Computed values

harmonic transition-state theory on rev-vdW-DF2 gives the reaction N2H4* → 2 NH2* on Mo(321) precovered with 12.6 NH per nm² (1.11 nm² cell) (remark: this method missed its lab check on clean surfaces' barriers; the barrier may be too high, as the path starts above the reactants' lowest state; any barrier to entering the layer is left out) a log10 of the reactive sticking coefficient at 300 °C, neglecting site blocking by the layer of 0.0.
harmonic transition-state theory on r2SCAN+rVV10//rev-vdW-DF2 predicts that the dissociation of adsorbed RuF5 into adsorbed RuF4 and F on F-precovered Ru(0001) (11.8 F atoms per nm²) (supercell area of 1.02 nm²) (remark: the same calculation in rev-vdW-DF2 missed its lab check on clean surfaces' barriers; the barrier may be too high, as the path starts above the reactants' lowest state; may be too fast, as any rise to the separated fragments isn't counted) has a log10 of the reactive sticking coefficient at 300 °C, neglecting site blocking by the layer of -5.2.